DFT results

According to DFT (PBE), CaZn3O4 in Amm2 has a formation energy of -1.7 eV/atom.
At the SevenNet-0 (machine-learned potential) level, HfZrO4 in I41/a shows a formation energy of -3.4 eV/atom.
According to DFT (PBE), 4H-CSi has a formation energy of -0.3 eV/atom. Experimentally, it has a formation enthalpy of -66.6 kJ/mol (4H).
At the DFT-LDA level, rhombohedral GeSb2Te4 in R3m, rhombohedral shows a formation energy of -0.1 eV/atom. When GeSb2Te4 (phase not stated) is measured, the formation enthalpy is -92 kJ/mol, or -0.136 eV/atom.
According to SevenNet-l3i5 (machine-learned potential), rhombohedral C5Hf2Nb2V in R3m, rhombohedral has a formation energy of -0.7 eV/atom.
At the DFT-LDA level, rhombohedral Cd5Mg3Se2Te6 in R3m, rhombohedral shows a formation energy of -0.6 eV/atom.
According to PBE+D3(BJ), SnSiO4 in P2 has a formation energy of -2.1 eV/atom.
At the MACE-MPA-0 (machine-learned potential) level, orthorhombic B4TaZn in Pmmm, orthorhombic (remark: doubtful: it relaxed to a cell whose proportions differ from the given one's by over 8%) shows a formation energy of -0.1 eV/atom.
At the DFT-LDA level, rhombohedral Hf3Ni4 in R-3, rhombohedral (remark: doubtful: it includes the strain energy of another functional's geometry) shows a formation energy of -0.5 eV/atom.
At the DFT (PBEsol) level, B3NPAs in P3m1 (remark: doubtful: it includes the strain energy of another functional's geometry) shows a formation energy of -0.1 eV/atom.
According to DFT (r2SCAN), hexagonal O6PbPt2Sr in P-6m2, hexagonal has a formation energy of -1.2 eV/atom.
According to DFT (r2SCAN), rhombohedral C2LuNb in R-3m, rhombohedral (remark: doubtful: it includes the strain energy of another functional's geometry) has a formation energy of -0.7 eV/atom.